Calculated properties

We ran AM05 on Rb3FeO3 [C2/m] and found that its computed largest eigenvalue gap in the neighborhood of the Fermi level is 1.185 eV and its computed energy gap between occupied and unoccupied states is 1.185 eV.

When neutral Pt on the Nb site (site 2 of 6) in Nb14RuPt [Cmmm] (32-atom supercell, referenced to the pure elements) is calculated with HSE06 (remark: doubtful: it includes the strain energy of another functional's geometry), the formation enthalpy is -1.82 eV.